DFT results

monoclinic zirconia, defect pair of germanium substituting for zirconium and silicon substituting for zirconium, charge -1, spin 1/2, about C1 symmetry, nucleus: O with 1 Ge at 1.87 Å and 2 Zr at 2.09 to 2.13 Å, 1.87 Å from the atom with the most spin by HSE06 (remark: this charge is never the stable one) -> PAW-sphere p spin population of the atom 0.046 electrons
alpha-alumina, defect pair of hafnium substituting for aluminum and the oxygen self-interstitial, charge 0, spin 1/2, about C1 symmetry, nucleus: O with 4 Al at 1.86 to 1.98 Å, 2.27 Å from the atom with the most spin by PBEsol on HSE06 geometries (remark: this charge is never the stable one) -> ¹⁷O A_iso -20.7 MHz, ¹⁷O dipolar hyperfine coupling T (A∥ = a_iso + 2T) -7.82 MHz, ¹⁷O quadrupole coupling constant 1.87 MHz, net unpaired spin inside the atomic Voronoi polyhedron 0.046 electrons
aluminum arsenide, oxygen substituting for arsenic, charge -1, Cs symmetry, local vibrational mode: the 4th highest of 8, in a phonon gap by r²SCAN (remark: its lab check passed, but had no case like this) -> harmonic ¹⁶O → ¹⁸O isotope shift for the defect O atom -2.7 cm-1
fluorinated wurtzite ZnO(10-10), with 11.9 F per nm², Mo atom (bonded to 6 F, and to O of the surface) of intact adsorbed MoF6, coverage 0.75 per nm² by r2SCAN ΔSCF on r2SCAN+rVV10 geometries (remark: not checked against measurements; the surface is metastable, as it has a lower form; partly dissociated, with a bond stretched by over 18%; at best metastable, as a reacted form is lower; a bond of the surface opens; less sure for a transition metal in a compound) -> initial-state term of ΔEB(Mo 3d5/2) relative to Mo attached to 6 F in MoF6 gas -0.62 eV
ordered Hf0.5Zr0.5O2 [Pc, monoclinic], defect pair of gallium substituting for hafnium and yttrium substituting for hafnium, polar orthorhombic phase, Hf and Zr in alternate (001) planes, charge -1, spin 1/2, about C1 symmetry, nucleus: Y with 7 O at 2.15 to 2.52 Å, part of the defect, 2.52 Å from the atom with the most spin by PBEsol on HSE06 geometries (remark: a lower, rearranged state exists; the isotropic part lacks core polarization) -> A_iso(⁸⁹Y) 0.51 MHz, anisotropic ⁸⁹Y hyperfine parameter b (A∥ = a + 2b) -1.14 MHz
beta-gallium oxide [C2/m, monoclinic], defect pair of sulfur substituting for oxygen and a gallium vacancy, CN(Ga site) = 4 O at 1.84 Å on average, CN(O site) = 3 Ga at 1.91 Å on average, total moment 0 μ_B in the -1 charge state and 1 μ_B in the -2 charge state, using the metastable structure of the -1 charge state by HISS (remark: the same atoms are lower as another defect; a lower electronic state was found; one charge is never the lowest (negative U); such values missed their lab check) -> reorganisation energy λ for q = -1, starting at the q = -2 equilibrium geometry 2.69 eV
amorphous mixed oxide of indium, gallium and zinc in the atomic proportions 2:1:1, Zn atom (bonded to 4 O; 3.92 Å from the defect) at interstitial H (charge -1; as H on metal; nearest metals In at 1.8 Å, Ga at 1.9 Å, Ga at 2.7 Å, Ga at 3.2 Å and In at 3.2 Å) by LAK on r2SCAN geometries (remark: such values missed their lab check; a learned potential made the glass; the structure isn't a minimum in HSE06; usually not the lowest form at this charge; includes a lasting rearrangement of the glass) -> zinc-67 quadrupolar coupling C_Q -22.2 MHz
gallium arsenide, defect pair of arsenic on the gallium site and carbon substituting for arsenic, charge +1, atom: C with 1 As at 2.01 Å and 3 Ga at 2.12 Å, part of the defect by PBEsol ΔSCF on r2SCAN geometries (remark: such values missed their lab check; one k-point can split like atoms by about 0.3 eV; less sure, as charge may have moved towards the hole) -> C 1s binding energy minus that of carbon substituting for arsenic in charge state -1 1.19 eV
gallium nitride, silver substituting for gallium, q = -2 by r²SCAN -> Bader partial charge q on one nitrogen atom lying 2.2 Å from the defect center -1.58 e, mean QTAIM charge q(N) of 3 atoms 2.3 Å from the centre of the defect -1.58 e, mean QTAIM charge q(Ga) of 3 atoms 3.1 Å from the centre of the defect 1.62 e, mean QTAIM charge q(Ga) of 8 atoms 3.2 Å from the centre of the defect 1.62 e
In-Ga-O in the amorphous phase (In:Ga at. ratio 1:1), In atom (with a share of the trapped electrons; neighbours O at 2.12 and 2.22 Å; nearest metal Ga at 3.09 Å; 2.48 Å from the defect) at an O vacancy holding one H (charge -1; as H on metal; the missing O was bonded to 2 In and 1 Ga; nearest metals Ga at 1.9 Å, In at 2.3 Å, In at 2.5 Å, In at 3.6 Å and Ga at 3.7 Å) by HSE06 on r2SCAN geometries (remark: such values missed their lab check, which had only other elements; a learned potential made the glass; it may ionize in a larger cell; metals trap two of the electrons, and in HSE06 such forms are almost never as stable as charge +1; the sign means little, as η is near 1) -> ¹¹⁵In NMR quadrupolar coupling parameter C_Q 376 MHz, η (EFG) 0.88
cobalt disilicide [Fm-3m, cubic], fluorine trapped by the cobalt vacancy, vacancy creation plus F insertion beside 2 Si, HF dissociating to supply F and give off H2, removed Co at the pure element's chemical potential by r²SCAN (remark: not checked against measurements) -> solution energy without ZPE correction 2.95 eV, E_sol (with ZPE) 2.88 eV
Ga-Zn-O in the amorphous phase (Ga:Zn at. ratio 1:2), Ga atom (neighbours O at 1.80, 1.84, 1.88 and 1.90 Å; nearest metal Zn at 3.11 Å), non-defective cell, melt-quench realization 5 by HSE06 ΔSCF on r2SCAN geometries (remark: not checked against measurements; a learned potential made the glass) -> Ga 2p core-level shift (CLS) from the mean Ga binding energy in the pristine film -0.20 eV